GaN(0001) with 75% of the surface Ga atoms terminated by OH and 25% by H2O, after adsorption of 1.0 HF/nm², 1.05 nm² slab cell | r²SCAN+rVV10 (remark: a rebuilt layer, which a real surface needn't reach; from a provisional projection; the polar slab has an unscreened field; the starting surface has a lower form) | average ICOHP of the H-N bonds for added H coordinated to 1 N -9.25 eV | mean hydrogen–nitrogen bond order (ICOBI) for added hydrogen bound to 1 N 0.85